| Crystal | System | Method | Remark | Energy difference between the reversed and initial states at fixed dopant positions [meV per formula unit] | ½ΔP on switching, c-axis component [μC cm⁻²] |
|---|---|---|---|---|---|
| yttrium-doped HfO2 in the polar Pca2_1 phase, Y on 6.25% of cation sites with compensating V_O on 1.56% of O sites | (001) film at +2% biaxial strain, one quasi-random Hf30Y2O63 cell, uniform polarization reversal through the tetragonal structure | PBEsol | not checked against measurements; the tetragonal structure is no minimum here, so the path may pass by others | 14.1 | 42.9 |
| polar orthorhombic ZrO2 with Sn substituting for 6.25% of the cations | (111) film at +2% biaxial strain, one quasi-random Zr30Sn2O64 cell, uniform polarization reversal with the polar and spacer layers swapping roles | r²SCAN | not checked against measurements | 0.0 | 39.6 |
| polar Pca2₁ phase of HfO2 with 3.12 cat.% Sr and 3.12 cat.% Mo | stress-free, one quasi-random Hf30SrMoO64 cell, uniform polarization reversal with the polar and spacer layers swapping roles | LDA | not checked against measurements | 0.8 | 56.2 |